Simulation summary

first reaction intermediate formed when the OH⁻ ion cleaves the Si-Ge bond of Si(GeH3)(OH)2-GeH3 (a model cluster for SiGe) in aqueous solution, 2 further explicit waters, etchant at 1 mol/L, associative path; at this point: adduct by ωB97M-V/SMD//B3LYP-D4 => Si-Ge Wiberg bond order (bond to the leaving group) 0.63, intrinsic atomic orbital partial charge on the central silicon atom 1.34 e, partial charge on the leaving germanium from intrinsic atomic orbital analysis -0.08 e